Task: estimate the PBE result for TaVO5 [P21/m] (-1% biaxial strain in the (100) plane).
Answer: distance from vanadium to the furthest atom in its first coordination sphere 2.003 Å and lattice strain Δd/d_0 of the (100) planes 0.964 %

Task: estimate the PBEsol result for Ti5VO10 [Amm2, No. 38] (+3% biaxial strain in the (001) plane).
Answer: distance from vanadium to the furthest atom in its first coordination sphere 2.137 Å and lattice strain Δd/d_0 of the (001) planes -4.475 %

Q: What does r²SCAN give for NbVMoO8 [Cm, No. 8] (-1% uniaxial strain along [001])?
A: The distance from vanadium to the furthest atom in its first coordination sphere is 1.711 Å and the strain averaged over the two transverse directions is 0.187 %.

Q: What does PBEsol give for TiVO4 [Pnc2, No. 30] (-3.6% biaxial strain in the (100) plane)?
A: The distance from vanadium to the furthest atom in its first coordination sphere is 1.932 Å and the lattice strain Δd/d_0 of the (100) planes is 3.198 %.

Task: estimate the PBE result for MoVC2 [Pmma].
Answer: distance from vanadium to the furthest atom in its first coordination sphere 2.150 Å

Q: What does PBEsol give for VPtTe4 [P2/m, No. 10] (+2.4% biaxial strain in the (001) plane)?
A: The distance from vanadium to the furthest atom in its first coordination sphere is 2.719 Å and the lattice strain Δd/d_0 of the (001) planes is -2.505 %.

Q: What does PBEsol give for WVO4 [Cmmm, No. 65] (-3% uniaxial strain along [100])?
A: The distance from vanadium to the furthest atom in its first coordination sphere is 1.951 Å and the strain averaged over the two transverse directions is 0.904 %.

Q: What does PBE give for Ti2VMoN4 [Cm] (+2.4% biaxial strain in the (010) plane)?
A: The distance from vanadium to the furthest atom in its first coordination sphere is 2.320 Å and the lattice strain Δd/d_0 of the (010) planes is -1.492 %.